Ba-doped SrTiO₃ perovskite (3 Ba replacing Sr per 4 f.u.), lowest in energy of the configurations tested, no applied stress, space group Pm / r²SCAN+rVV10 (remark: not checked against measurements; a lower form of the perovskite cell exists) / largest displacement of O from its ideal site: 0.05 Å
Ca-doped SrTiO₃ perovskite (4 Ca replacing Sr per 8 f.u.), one quasi-random cell, stress-free, space group Pmm2 / r²SCAN+rVV10 (remark: not checked against measurements) / largest displacement of O from its ideal site: 0.38 Å
perovskite SrHfO3 with 1 Ca for Hf and 1 O vacancy in 8 formula units, lowest arrangement found, stress-free, space group P1 / r²SCAN+rVV10 (remark: not checked against measurements) / largest displacement of O from its ideal site: 0.59 Å
(Al, Ta) co-doped rutile TiO₂ with 1 Al and 1 Ta on Ti sites in 8 formula units, lowest-energy arrangement considered, (101) film with in-plane lattice parameters fixed to those of RuO₂, SG P1 / r²SCAN+rVV10 (remark: not checked against measurements; for one orientation of the dopants) / largest displacement of O from its ideal site: 0.08 Å
(Zn, W) co-doped rutile TiO₂ with 1 Zn and 1 W on Ti sites in 8 formula units, lowest-energy configuration in the search, zero-stress geometry, symmetry Cm / r²SCAN+rVV10 (remark: not checked against measurements; functionals give different space groups) / largest displacement of O from its ideal site: 0.17 Å
Sn-doped CaTiO₃ perovskite (1 Sn replacing Ti per 8 f.u.), stress-free P1 structure / r²SCAN+rVV10 (remark: not checked against measurements) / largest displacement of O from its ideal site: 0.53 Å
Zr-doped BaTiO₃ perovskite (5 Zr replacing Ti per 8 f.u.), one quasi-random cell, stress-free, space group Amm2 / r²SCAN+rVV10 (remark: not checked against measurements; functionals give different space groups) / largest displacement of O from its ideal site: 0.10 Å
perovskite-type SrTiO₃/SrHfO₃ superlattice with (111) interfaces, layers alternately 2 and 2 cation planes thick, stress-free, Pc space group / r²SCAN+rVV10 (remark: not checked against measurements) / largest displacement of O from its ideal site: 0.43 Å